Simulation summary

intermediate in the aqueous cleavage of the Si-As bond of SiH2(OH)-AsH2 (a cluster model of arsenic-doped silicon) by HF2⁻ with NH4⁺, 3 further explicit waters, etchant at 1 mol/L, its parts already together, associative path; at this point: adduct by ωB97M-V/SMD//B3LYP-D4 => WBI of the Si–As bond to the leaving group 0.72, IAO charge on the central Si atom 1.12 e, leaving-arsenic IAO charge -0.32 e, Wiberg bond order of the new Si–F bond 0.38